crystal & symmetry & method & formation enthalpy [eV atom⁻¹] \\
\hline
SiGe3 & R3m & DFT (PBEsol) & 0.0 \\